Computed values

| Crystal | Space group | Case | Functional | Remark | Result |
|---|---|---|---|---|---|
| Sr10N4SeS3 | P1 | - | HSE03 | - | theoretical VBM–CBM gap 1.43 eV |
| Ca2CdZnSe4 | Pmm2 | - | GGA-PBEsol | - | theoretical VBM–CBM gap 1.47 eV |
| cobalt molybdenum arsenide (CoMoAs₂) | P6₃/mmc | - | r²SCAN | - | enthalpy of formation -0.27 eV/atom |
| Gd₃SbO₃ | C2/m | - | HSE | not the ground state | net magnetic moment μ 3.00 Bohr magnetons per atom |
| silver copper gallium sulfide (AgCu₂GaS₄) | Pmn2₁ | - | r²SCAN | - | R(589 nm) 3.961 %; index of refraction at 589 nm 1.289; k at 589 nm 0.359; index of refraction at 193 nm 2.227; k at 193 nm 1.350 |
| HfNb3Pt8 | Immm | - | TM | doubtful: it includes the strain energy of another functional's geometry | enthalpy of formation -0.74 eV/atom |
| WMo3 | P2/m | - | BLYP | - | density of electronic states g(E) within roughly 0.2 eV on either side of the Fermi level 0.625 states/eV per atom; ⟨v_F⟩ 7.030 10⁵ m/s |
| ordered HgSe₀.₅Te₀.₅ | P-4m2 | P-4m2 order with 67% unlike pairs | GGA-PBEsol | - | atomic volume 31.8 Å³ per atom |
| Pd-Ag-Au compound Pd₂₀AgAu₃ | I4/mmm | +1.6% uniaxial strain along [110] | r²SCAN | - | atomic volume 15.4 Å³ per atom |
| Ag₂SiSeTe₂ | Cmc2₁ | -1.6% biaxial strain in the (100) plane | r²SCAN | - | electron effective mass m* 0.14 m₀ |
| Mo₂TiSiC₄ | P3m1 | - | GGA-PBEsol | without LO-TO splitting | highest-frequency Γ mode without LO–TO splitting 727 cm-1 |
| tricopper germanide (Cu₃Ge) | I4/mmm | - | HSE | - | density of electronic states g(E) within roughly 0.2 eV on either side of the Fermi level 0.198 states/eV per atom; ⟨v_F⟩ 10.75 10⁵ m/s |
| hafnium iridium nickel silicide (HfIrNiSi₂) | Cccm | - | SevenNet-l3i5 (machine-learned potential) | - | softest optical mode frequency at q = 0 (negative if unstable) 21.80 cm-1 |
| ordered Sr₀.₅Ca₀.₅O₂ | C2/m | - | GGA-PBEsol | - | theoretical VBM–CBM gap 2.10 eV |
| SnSb3 | Pmm2 | - | GGA-PBEsol | doubtful: it relaxed to a cell whose proportions differ from the given one's by over 8% | atomic volume 28.5 Å³ per atom |
| ordered Y₂PTe₀.₂₅Se₀.₇₅ | Imm2 | - | SCAN | - | density of electronic states g(E) within roughly 0.4 eV on either side of the Fermi level 0.354 states/eV per atom |